First-principles data

Q: What does r²SCAN give for Co substituting for Ni at the Σ7 (321)[-111] symmetric tilt grain boundary in CsCl-type NiAl (1.09 solute atoms per nm²) (remark: not checked against measurements)?
A: The lowest segregation energy relative to the same kind of site in bulk NiAl (negative if bound) is -0.05 eV.